DFT results

Task: estimate the PBE result for RhPS (space group P213).
Answer: calculated electronic band gap 1.43 eV

Q: What does r2SCAN+U give for LiMn2FeO4 (space group I-42m)?
A: The volumetric mass density is 4.04 g/cm^3 and the energy relative to competing phases is 13 meV/atom.

Task: estimate the r2SCAN result for Lu2CdTiO6 (space group Cm).
Answer: formation energy per atom -3.14 eV per atom

Q: What does r2SCAN give for spinel LiTi2O4 (space group Fd-3m)?
A: The volumetric mass density is 3.76 g/cm^3, the energy relative to competing phases is -14 meV/atom, the E_coh per atom is 6.28 eV per atom and the DOS(EF) is 0.27 per eV per atom.